* Cu1 Ni5 Zn2 in I4/mmm: LDA density of states within about 0.2 eV of the Fermi level 1.118 states/eV per atom, largest spin moment on one atom 0.000 μB
* C28H22O2S4 in P21/c, at 2 GPa: RS-DDH calculated smallest direct gap 2.058 eV
* C7H7NO2S4 in P2_1/c: rMS-RPBEl (remark: doubtful: it includes the strain energy of another functional's geometry) formation energy -0.10 eV/atom
* La1 Ni1 O3 in Imma, (001) in-plane biaxial strain of -4.5%, no out-of-plane cell relaxation: SOGGA density of states within about 0.2 eV of the Fermi level 0.274 states/eV per atom, energy relative to the unstrained cell 71.34 meV/atom, mean in-plane stress, positive in tension -25.93 GPa
* C2 Ca1 F6 O6 S2 in R-3, (0001)-plane biaxial strain: -2.4%: r²SCAN+D3(BJ) (remark: doubtful) hole mass (harmonic mean over directions) 4.893 m_e
* Ge4Si5C3 in Pm: LAK calculated band gap 0.00 eV
* C12H8O4S4 in C222_1, (001)-plane biaxial strain: -1.2%: r²SCAN+D3(BJ) mean electron effective mass 1.69 m_e
* Li4 S4 Ti1 in I-42m: PET-OMAD-S (machine-learned potential) formation energy -1.33 eV/atom
* Ag5 Pd5 Sn2 in Pmm2, Pmm2 ordering, 17% unlike pairs: r2SCAN density of states within about 0.4 eV of the Fermi level 0.377 states/eV per atom, energy relative to the Pmmm order with 67% unlike pairs 18.75 meV/atom
* P1 Ta2 in I4/mcm: PBEsol elastic constant C33 282.9 GPa, elastic constant C44 75.09 GPa, Poisson's ratio (Hill average) 0.334, longitudinal speed of sound in a polycrystal 4.988 km/s, transverse speed of sound in a polycrystal 2.492 km/s, elastic Debye temperature 335.8 K
* Ag1 Cu8 in P-31m: PBEsol (remark: doubtful: the k-mesh, or the interpolation on it, may be too coarse) density of states within about 0.2 eV of the Fermi level 0.265 states/eV per atom
* Hf1 S3 Te3 Zr2 in Cm: r²SCAN+D3(BJ) shortest distance from Hf to its first shell of neighbours 2.484 Å, longest distance from Hf to its first shell of neighbours 2.512 Å